NbMgBa<sub>2</sub>O<sub>6</sub> (space group Fm-3m) / r2SCAN / free-carrier plasma frequency 1.79 eV / rms Fermi velocity ⟨v_F²⟩^(1/2) 1.93 ×10⁵ m/s / ρ<sub>0</sub> × λ 30.6 ×10⁻¹⁶ Ω m² / transport spin polarization -100 %